Relaxed structures from a DFT study of atomic H adsorbed on Al-terminated RuAl(100) precovered with 3.7 I per nm²

They can include metastable forms and reference structures, such as a clean host or a free molecule. Learned potentials proposed many of the starting structures, and made any amorphous part.

A slab (Al48HI4Ru36), relaxed in rev-vdW-DF2 with the first 48 atoms held:
89
Lattice="10.7907 0 0 -4.1503 9.9606 0 0 0 25" pbc="T T F"
Al 0 0 6
Al 4.15 0.83 6
Al 8.3 1.66 6
Al 1.66 2.49 6
Al 5.81 3.32 6
Al -0.83 4.15 6
Al 3.32 4.98 6
Al 7.471 5.81 6
Al 0.83 6.64 6
Al 4.98 7.471 6
Al -1.66 8.3 6
Al 2.49 9.131 6
Ru 2.075 0.415 7.496
Ru 6.225 1.245 7.496
Ru -0.415 2.075 7.496
Ru 3.735 2.905 7.496
Ru 7.886 3.735 7.496
Ru 1.245 4.565 7.496
Ru 5.395 5.395 7.496
Ru -1.245 6.225 7.496
Ru 2.905 7.056 7.496
Ru 7.055 7.886 7.496
Ru 0.415 8.716 7.496
Ru 4.565 9.546 7.496
Al 0 0 8.993
Al 4.15 0.83 8.993
Al 8.3 1.66 8.993
Al 1.66 2.49 8.993
Al 5.81 3.32 8.993
Al -0.83 4.15 8.993
Al 3.32 4.98 8.993
Al 7.471 5.81 8.993
Al 0.83 6.64 8.993
Al 4.98 7.471 8.993
Al -1.66 8.3 8.993
Al 2.49 9.131 8.993
Ru 2.075 0.415 10.489
Ru 6.225 1.245 10.489
Ru -0.415 2.075 10.489
Ru 3.735 2.905 10.489
Ru 7.886 3.735 10.489
Ru 1.245 4.565 10.489
Ru 5.395 5.395 10.489
Ru -1.245 6.225 10.489
Ru 2.905 7.056 10.489
Ru 7.055 7.886 10.489
Ru 0.415 8.716 10.489
Ru 4.565 9.546 10.489
Al 4.149 0.857 12.004
Al 8.293 1.634 11.952
Al 1.707 2.487 11.993
Al 5.764 3.323 11.994
Al -0.822 4.177 11.952
Al 3.321 4.954 12.004
Al 7.471 5.84 11.99
Al 0.819 6.617 11.976
Al 4.996 7.485 11.978
Al -1.675 8.286 11.978
Al 2.501 9.154 11.976
Al 6.639 9.931 11.99
Ru -0.419 2.068 13.439
Ru 7.89 3.743 13.439
Ru 2.095 0.412 13.516
Ru 6.22 1.274 13.506
Ru 1.25 4.536 13.506
Ru 5.375 5.398 13.516
Ru 2.891 7.087 13.482
Ru 0.429 8.684 13.481
Ru -1.243 6.221 13.583
Ru 7.056 7.885 13.585
Ru 4.564 9.55 13.582
Ru 3.735 2.906 13.816
Al 8.297 1.686 14.755
Al -0.827 4.124 14.755
Al 4.965 7.459 14.8
Al -1.644 8.313 14.8
Al 0.025 0.035 14.894
Al 4.199 0.719 14.915
Al 1.55 2.442 14.911
Al 5.92 3.368 14.912
Al 3.272 5.093 14.916
Al 7.446 5.775 14.894
Al 0.863 6.6 14.878
Al 2.458 9.172 14.879
H 3.734 2.908 15.48
I 5.257 0.043 17.367
I 0.785 1.359 17.363
I 6.691 4.453 17.363
I 2.224 5.773 17.369

A slab (Al48HI4Ru36), relaxed in rev-vdW-DF2 with the first 48 atoms held:
89
Lattice="10.7907 0 0 -4.1503 9.9606 0 0 0 25" pbc="T T F"
Al 0 0 6
Al 4.15 0.83 6
Al 8.3 1.66 6
Al 1.66 2.49 6
Al 5.81 3.32 6
Al -0.83 4.15 6
Al 3.32 4.98 6
Al 7.471 5.81 6
Al 0.83 6.64 6
Al 4.98 7.471 6
Al -1.66 8.3 6
Al 2.49 9.131 6
Ru 2.075 0.415 7.496
Ru 6.225 1.245 7.496
Ru -0.415 2.075 7.496
Ru 3.735 2.905 7.496
Ru 7.886 3.735 7.496
Ru 1.245 4.565 7.496
Ru 5.395 5.395 7.496
Ru -1.245 6.225 7.496
Ru 2.905 7.056 7.496
Ru 7.055 7.886 7.496
Ru 0.415 8.716 7.496
Ru 4.565 9.546 7.496
Al 0 0 8.993
Al 4.15 0.83 8.993
Al 8.3 1.66 8.993
Al 1.66 2.49 8.993
Al 5.81 3.32 8.993
Al -0.83 4.15 8.993
Al 3.32 4.98 8.993
Al 7.471 5.81 8.993
Al 0.83 6.64 8.993
Al 4.98 7.471 8.993
Al -1.66 8.3 8.993
Al 2.49 9.131 8.993
Ru 2.075 0.415 10.489
Ru 6.225 1.245 10.489
Ru -0.415 2.075 10.489
Ru 3.735 2.905 10.489
Ru 7.886 3.735 10.489
Ru 1.245 4.565 10.489
Ru 5.395 5.395 10.489
Ru -1.245 6.225 10.489
Ru 2.905 7.056 10.489
Ru 7.055 7.886 10.489
Ru 0.415 8.716 10.489
Ru 4.565 9.546 10.489
Al 4.142 0.867 11.967
Al 8.317 1.624 11.965
Al 1.666 2.52 12.009
Al 5.769 3.32 11.96
Al -0.791 4.154 11.986
Al 3.296 4.963 12.021
Al 7.47 5.841 11.969
Al 0.848 6.599 11.972
Al 4.99 7.489 11.995
Al -1.698 8.294 11.961
Al 2.525 9.135 11.974
Al 6.627 9.942 12.008
Ru 7.873 3.734 13.43
Ru 0.414 8.739 13.42
Ru 2.091 0.406 13.49
Ru 6.225 1.246 13.47
Ru -0.417 2.083 13.512
Ru 5.421 5.404 13.489
Ru -1.242 6.224 13.483
Ru 2.905 7.072 13.514
Ru 3.714 2.897 13.619
Ru 7.037 7.877 13.623
Ru 4.567 9.522 13.619
Ru 1.242 4.543 13.783
Al 8.291 1.672 14.761
Al 5.824 3.318 14.759
Al 0.809 6.745 14.754
Al -1.641 8.3 14.76
Al 0.027 0.036 14.915
Al 4.187 0.806 14.886
Al -0.953 4.142 14.892
Al 3.428 5.03 14.924
Al 7.502 5.779 14.881
Al 4.951 7.425 14.942
Al 2.45 9.155 14.889
Al 1.652 2.362 14.953
H 1.221 4.542 15.452
I 8.722 4.857 17.343
I 1.172 9.872 17.335
I 0.872 1.302 17.395
I 4.083 6.131 17.393

A slab (Al48HI4Ru36), relaxed in rev-vdW-DF2 with the first 48 atoms held:
89
Lattice="10.7907 0 0 -4.1503 9.9606 0 0 0 25" pbc="T T F"
Al 0 0 6
Al 4.15 0.83 6
Al 8.3 1.66 6
Al 1.66 2.49 6
Al 5.81 3.32 6
Al -0.83 4.15 6
Al 3.32 4.98 6
Al 7.471 5.81 6
Al 0.83 6.64 6
Al 4.98 7.471 6
Al -1.66 8.3 6
Al 2.49 9.131 6
Ru 2.075 0.415 7.496
Ru 6.225 1.245 7.496
Ru -0.415 2.075 7.496
Ru 3.735 2.905 7.496
Ru 7.886 3.735 7.496
Ru 1.245 4.565 7.496
Ru 5.395 5.395 7.496
Ru -1.245 6.225 7.496
Ru 2.905 7.056 7.496
Ru 7.055 7.886 7.496
Ru 0.415 8.716 7.496
Ru 4.565 9.546 7.496
Al 0 0 8.993
Al 4.15 0.83 8.993
Al 8.3 1.66 8.993
Al 1.66 2.49 8.993
Al 5.81 3.32 8.993
Al -0.83 4.15 8.993
Al 3.32 4.98 8.993
Al 7.471 5.81 8.993
Al 0.83 6.64 8.993
Al 4.98 7.471 8.993
Al -1.66 8.3 8.993
Al 2.49 9.131 8.993
Ru 2.075 0.415 10.489
Ru 6.225 1.245 10.489
Ru -0.415 2.075 10.489
Ru 3.735 2.905 10.489
Ru 7.886 3.735 10.489
Ru 1.245 4.565 10.489
Ru 5.395 5.395 10.489
Ru -1.245 6.225 10.489
Ru 2.905 7.056 10.489
Ru 7.055 7.886 10.489
Ru 0.415 8.716 10.489
Ru 4.565 9.546 10.489
Al 8.295 1.659 11.949
Al 4.12 0.861 12.009
Al 1.697 2.475 12.007
Al 5.777 3.333 12.002
Al -0.82 4.154 11.97
Al 3.332 4.967 11.987
Al 7.481 5.808 11.972
Al 0.831 6.632 11.967
Al 4.973 7.475 11.972
Al -1.674 8.303 11.979
Al 2.488 9.135 11.967
Al -4.128 9.943 11.989
Ru 6.215 1.268 13.497
Ru -0.417 2.045 13.479
Ru 7.914 3.738 13.475
Ru 1.255 4.558 13.484
Ru 5.4 5.426 13.512
Ru 7.05 7.854 13.501
Ru 0.409 8.707 13.455
Ru 4.551 9.55 13.488
Ru 2.065 0.42 13.629
Ru -1.252 6.194 13.584
Ru 2.914 7.108 13.56
Ru 3.744 2.894 13.796
Al 8.298 1.661 14.747
Al 3.309 5.078 14.786
Al 0.833 6.64 14.771
Al -1.667 8.285 14.789
Al 4.197 0.712 14.932
Al 1.542 2.495 14.937
Al 5.928 3.374 14.902
Al -0.798 4.098 14.873
Al 7.449 5.771 14.898
Al 5.009 7.517 14.907
Al 2.457 9.187 14.872
Al 6.605 9.91 14.896
H 3.772 2.89 15.462
I 0.466 3.301 17.37
I 6.596 4.426 17.365
I 5.776 8.787 17.352
I 1.188 9.956 17.366

A slab (Al48HI4Ru36), relaxed in rev-vdW-DF2 with the first 48 atoms held:
89
Lattice="10.7907 0 0 -4.1503 9.9606 0 0 0 25" pbc="T T F"
Al 0 0 6
Al 4.15 0.83 6
Al 8.3 1.66 6
Al 1.66 2.49 6
Al 5.81 3.32 6
Al -0.83 4.15 6
Al 3.32 4.98 6
Al 7.471 5.81 6
Al 0.83 6.64 6
Al 4.98 7.471 6
Al -1.66 8.3 6
Al 2.49 9.131 6
Ru 2.075 0.415 7.496
Ru 6.225 1.245 7.496
Ru -0.415 2.075 7.496
Ru 3.735 2.905 7.496
Ru 7.886 3.735 7.496
Ru 1.245 4.565 7.496
Ru 5.395 5.395 7.496
Ru -1.245 6.225 7.496
Ru 2.905 7.056 7.496
Ru 7.055 7.886 7.496
Ru 0.415 8.716 7.496
Ru 4.565 9.546 7.496
Al 0 0 8.993
Al 4.15 0.83 8.993
Al 8.3 1.66 8.993
Al 1.66 2.49 8.993
Al 5.81 3.32 8.993
Al -0.83 4.15 8.993
Al 3.32 4.98 8.993
Al 7.471 5.81 8.993
Al 0.83 6.64 8.993
Al 4.98 7.471 8.993
Al -1.66 8.3 8.993
Al 2.49 9.131 8.993
Ru 2.075 0.415 10.489
Ru 6.225 1.245 10.489
Ru -0.415 2.075 10.489
Ru 3.735 2.905 10.489
Ru 7.886 3.735 10.489
Ru 1.245 4.565 10.489
Ru 5.395 5.395 10.489
Ru -1.245 6.225 10.489
Ru 2.905 7.056 10.489
Ru 7.055 7.886 10.489
Ru 0.415 8.716 10.489
Ru 4.565 9.546 10.489
Al 10.779 0.023 11.98
Al 4.168 0.796 11.96
Al 8.315 1.665 12.004
Al 1.621 2.495 11.961
Al 5.841 3.335 11.978
Al -0.841 4.134 12.011
Al 3.315 5.013 11.978
Al 7.487 5.78 11.97
Al 0.846 6.658 12
Al 4.941 7.474 11.989
Al -1.643 8.3 11.98
Al 2.483 9.114 12.016
Ru 3.736 2.905 13.436
Ru 2.078 0.419 13.454
Ru 6.224 1.268 13.496
Ru 1.262 4.572 13.498
Ru 5.392 5.418 13.469
Ru -1.242 6.243 13.506
Ru 7.031 7.882 13.46
Ru 4.588 9.523 13.52
Ru -0.436 2.067 13.621
Ru 7.891 3.706 13.623
Ru 2.905 7.056 13.621
Ru 0.413 8.691 13.617
Al 4.146 0.843 14.757
Al 1.675 2.491 14.759
Al 7.455 5.824 14.763
Al 5.765 3.363 14.888
Al -0.798 4.194 14.923
Al 3.362 4.956 14.884
Al 0.822 6.595 14.944
Al -1.717 8.325 14.89
Al 2.52 9.174 14.919
Al -4.11 9.925 14.893
Al 8.27 1.595 14.953
Al 4.98 7.458 15.055
H 5.051 7.43 16.662
I 4.486 3.962 17.308
I -2.805 9.148 17.318
I 7.437 0.482 17.363
I -0.009 5.388 17.369

A slab (Al48HI4Ru36), relaxed in rev-vdW-DF2 with the first 48 atoms held:
89
Lattice="10.7907 0 0 -4.1503 9.9606 0 0 0 25" pbc="T T F"
Al 0 0 6
Al 4.15 0.83 6
Al 8.3 1.66 6
Al 1.66 2.49 6
Al 5.81 3.32 6
Al -0.83 4.15 6
Al 3.32 4.98 6
Al 7.471 5.81 6
Al 0.83 6.64 6
Al 4.98 7.471 6
Al -1.66 8.3 6
Al 2.49 9.131 6
Ru 2.075 0.415 7.496
Ru 6.225 1.245 7.496
Ru -0.415 2.075 7.496
Ru 3.735 2.905 7.496
Ru 7.886 3.735 7.496
Ru 1.245 4.565 7.496
Ru 5.395 5.395 7.496
Ru -1.245 6.225 7.496
Ru 2.905 7.056 7.496
Ru 7.055 7.886 7.496
Ru 0.415 8.716 7.496
Ru 4.565 9.546 7.496
Al 0 0 8.993
Al 4.15 0.83 8.993
Al 8.3 1.66 8.993
Al 1.66 2.49 8.993
Al 5.81 3.32 8.993
Al -0.83 4.15 8.993
Al 3.32 4.98 8.993
Al 7.471 5.81 8.993
Al 0.83 6.64 8.993
Al 4.98 7.471 8.993
Al -1.66 8.3 8.993
Al 2.49 9.131 8.993
Ru 2.075 0.415 10.489
Ru 6.225 1.245 10.489
Ru -0.415 2.075 10.489
Ru 3.735 2.905 10.489
Ru 7.886 3.735 10.489
Ru 1.245 4.565 10.489
Ru 5.395 5.395 10.489
Ru -1.245 6.225 10.489
Ru 2.905 7.056 10.489
Ru 7.055 7.886 10.489
Ru 0.415 8.716 10.489
Ru 4.565 9.546 10.489
Al -0.008 0.028 11.969
Al 4.173 0.796 11.965
Al 8.309 1.677 11.998
Al 1.623 2.497 11.96
Al 5.844 3.317 11.974
Al -0.847 4.15 12.019
Al 3.305 5.006 11.967
Al 7.504 5.781 11.971
Al 0.821 6.655 12.005
Al 4.942 7.477 11.96
Al -1.627 8.287 11.985
Al 2.48 9.117 12.01
Ru 3.737 2.907 13.444
Ru 5.379 5.389 13.443
Ru 7.048 7.892 13.446
Ru 2.078 0.427 13.453
Ru 6.229 1.26 13.509
Ru 1.261 4.569 13.502
Ru 4.58 9.552 13.505
Ru -0.435 2.061 13.611
Ru 7.89 3.711 13.633
Ru -1.256 6.247 13.62
Ru 2.892 7.05 13.614
Ru 0.429 8.694 13.627
Al 4.149 0.846 14.761
Al 1.68 2.487 14.757
Al 7.377 5.809 14.752
Al 4.997 7.469 14.759
Al 5.768 3.337 14.89
Al -0.775 4.136 14.938
Al 3.358 4.945 14.884
Al -1.705 8.402 14.885
Al 2.522 9.176 14.928
Al -4.113 9.932 14.876
Al 8.269 1.611 14.958
Al 0.86 6.59 14.965
H -1.421 6.358 15.264
I 4.526 4.084 17.33
I -2.864 8.957 17.334
I 7.493 0.386 17.39
I 0.13 5.28 17.398
